| compound | space group | case | method | result |
|---|---|---|---|---|
| ordered ZrPtGa0.5Al0.5 | P-6m2, #187 | - | PBEsol | bulk modulus 162 GPa |
| Mg4LaCd | P4/mmm, #123 | - | WC | calculated band gap 0.00 eV |
| CsKWO2F4 | Cm | +1.5% biaxial strain in the (001) plane | HSE06+BSE | binding energy of the lowest direct exciton 3.318 eV |
| AlGa2NAs2 | Imm2, #44 | +0.75% [100] uniaxial strain | GAM | energy relative to the unstrained cell 0.444 meV/atom; uniaxial stress, positive in tension 1.057 GPa |